| formula | symmetry | system | functional | minimum Pb–Sb interatomic distance in charge state 0 [Å] | off-center displacement of Pb (charge state 0) [Å] |
|---|---|---|---|---|---|
| zinc-blende GaSb | F4̄3m, No. 216 | Pb replacing Ga (Pb_Ga) | r²SCAN+rVV10 | 2.90 | 0.47 |